First-principles data

With r2SCAN, we obtain for AuAg5 (P-62m) an average volume per atom of 17 A^3/atom.
With MGGAC, we obtain for TaAsTe (Immm) a D(E) averaged from about 0.2 eV below to about 0.2 eV above EF of 0.431 states/eV per atom.
Calculations on the (100) NaLiSeO4 surface (I-4) (7.9 Å film) with PBEsol yield a surface energy of 0.3 J/m2.
With HSE06, we obtain for Te substituting for Se (next to 3 Cd and 1 Ga) in AgCd2GaS2Se2 (Cm) (1 in 8) a substitution energy E_sub of 0.6 eV.
Calculations on Be substituting for Bi (3-fold site) in laitakarite (Bi4Se3) (R-3m) (1 in 16) with BEEF-vdW (remark: doubtful: the moment doesn't fit the electron count, so bands are partly filled on this k-mesh) yield a cell spin magnetic moment of 0.655 μ_B and a maximum site-projected spin moment of 0.074 μ_B.
With r2SCAN, we obtain for Zn4CdS4Se (I-4) a computed band gap Eg of 2.2 eV.
Calculations on an atomically thin sheet of TaPtS2Se2 (Cm) (4 layers) with rVV10 yield a cleaving energy of 0.5 J/m2.
Calculations on the neutral P vacancy in LaVNiP2 (I-4m2) (25-atom cell) with HSE06 yield a D(E) averaged from about 0.4 eV below to about 0.4 eV above EF of 0.286 states/eV per atom, a spin polarization around the Fermi energy of 35.24 %, a cell spin magnetic moment of 11.74 μ_B and a maximum site-projected spin moment of 2.242 μ_B.
Calculations on NbPtCu4 (F-43m) with r2SCAN+rVV10 yield a computed band gap Eg of 0.0 eV.
With PET-MAD-S 1.6 (machine-learned potential), we obtain for In6BiSb2Se3 (C2/m) a Voigt–Reuss–Hill shear modulus of 29.24 GPa, a Hill Young's modulus EH of 74.65 GPa, a max. Γ phonon freq. (computed cell) of 159.3 1/cm, a Poisson's ratio νH in the Hill approximation of 0.277, a longitudinal sound speed in the polycrystalline material of 3.660 km s⁻¹ and a polycrystalline transverse sound velocity of 2.034 km s⁻¹.
Calculations on HfZr2TiO8 (C2/m) with r2SCAN+rVV10 yield a computed maximum gap around the Fermi energy of 2.928 eV and a computed energy gap between occupied and unoccupied states of 2.928 eV.
Calculations on PtAu5Zn2 (R-3m) (far pair) with HSE06 (remark: doubtful: it includes the strain energy of another functional's geometry) yield a binding energy Eb of the defect pair (negative for attraction) of -0.233 eV.
Calculations on the (11-20) surface of scandium antimonide (ScSb) (P6_3/mmc) (10.2 Å film) with SevenNet-l3i5 (machine-learned potential) yield a surface energy of 1.0 J/m2.
Calculations on a (11-20)-oriented film of palladium monotelluride (PdTe) (about 10 Å thick, with Pt for the outermost Pd) with PBEsol yield an E_vac − EF of 4.7 eV.
With r2SCAN, we obtain for the (001) oP10-chromium tetraboride surface (8.5 Å film) a D(E) averaged from about 0.2 eV below to about 0.2 eV above EF of 0.207 states/eV per atom, a spin polarization around the Fermi energy of -23.77 % and a maximum site-projected spin moment of 1.082 μ_B.
Calculations on the (11-20) Ge5SSe3Te surface (R3m) (4.0 Å film) with HSE06 yield a CBM depth below vacuum of 3.8 eV.
With r2SCAN, we obtain for the (11-20) surface of cobalt (Co) (P6/mmm) (9.7 Å film) (remark: doubtful: it includes the strain energy of another functional's geometry) a surface energy of 2.3 J/m2. As measured, Co (Fm-3m) has a mean surface energy of 1.95 J/m² (solid at melting point).
Calculations on an In substitutional on Rh in VRh (P4/mmm) (1 in 16) with r2SCAN yield a substitution energy E_sub of 0.9 eV.
With r2SCAN+rVV10, we obtain for neutral antisite Ru on the Ga sublattice in RuCoGa2 (Fm-3m) (32-atom cell, from the pure elements) (remark: doubtful) an energy of formation of 1.2 eV.
With r2SCAN, we obtain for LaCmCl6 (P-6) a bulk modulus of 39 GPa.
Calculations on a neutral Co vacancy (site 1 of 2) in RhCo3Al4 (P4/mmm) (32-atom cell, from the pure elements) with PET-OMat-S (machine-learned potential) yield an energy of formation of 1.4 eV.
Calculations on the (10-10) NiCu5 surface (P-3m1) (6.5 Å film) with LDA (remark: doubtful: it includes the strain energy of another functional's geometry) yield a surface energy of 2.6 J/m2.
Calculations on LaY14Zr (P4/mmm) with HSE03 yield a D(E) averaged from about 0.4 eV below to about 0.4 eV above EF of 1.460 states/eV per atom.
With r2SCAN+SOC, we obtain for a Pt substitutional on Pd (site 1 of 3) in Ca3La3Pd4 (C2) (1 in 12) a D(E) averaged from about 0.4 eV below to about 0.4 eV above EF of 0.720 states/eV per atom.
With r2SCAN, we obtain for La3InGe (Fmmm) a ΔEf of -0.7 eV per atom.
With PBEsol, we obtain for Ca2Mn2CuNiAs4 (I2_12_12_1) an average volume per atom of 17 A^3/atom.
With HSE06, we obtain for a Cr substitutional on Bi in Ba2BiTaO6 (R-3) (1 in 4) a substitution energy E_sub of -2.4 eV.
Calculations on neutral antisite Ni on the Cu sublattice (next to 4 Al and 8 Cu) in NiCu5Al2 (P4/mmm) (32-atom cell, from the pure elements) with HSE06 (remark: doubtful: it includes the strain energy of another functional's geometry) yield an energy of formation of -0.3 eV.
Calculations on the (100) Sc2CoAl4Ge2 surface (I4/mmm) (6.0 Å film) with HSE06 yield an E_vac − EF of 4.3 eV.
With r2SCAN, we obtain for Al substituting for Hg (site 2 of 2) in CdHg3Te4 (Pmn21) (1 in 12) a unit-cell parameter a of 9.297 Å, a b-axis lattice constant of 8.052 Å, a cell parameter along the c axis of 7.592 Å, a doped-site bond distance d_avg, averaged over the 4 nearest neighbours of 2.665 Å and a relative change in mean atomic volume of 0.090 %.
With r2SCAN, we obtain for the (101) surface of Mg5Pd4In4 (I4/m) (9.9 Å film) a surface energy of 1.0 J/m2.
With rVV10, we obtain for Te substituting for Ca in rock-salt CaO (Fm-3m) (1 in 16) (remark: doubtful: the run may have ended in a false, metastable or unconverged electronic or spin state) a cell spin magnetic moment of 1.999 μ_B and a maximum site-projected spin moment of 0.635 μ_B.